Calculated properties

- PtZrSi₂ (No. 31): PET-MAD-S 1.6 (machine-learned potential) formation energy per atom -0.76 eV per atom
- NiCo₂Fe (No. 119): PET-OMat-S (machine-learned potential) elastic stiffness c44 126.5 GPa, Poisson's ratio (Hill) 0.306, longitudinal acoustic velocity (polycrystalline average) 5.705 km/s, polycrystalline transverse sound velocity 3.015 km/s, elastic Debye temperature θD 450.7 K
- CdCl2 (R-3m), sheet, 1 layer: DFT (LDA) conduction band minimum below the vacuum level 4.29 eV
- MoP (P63/mmc): DFT (PBEsol) formation energy per atom -0.70 eV per atom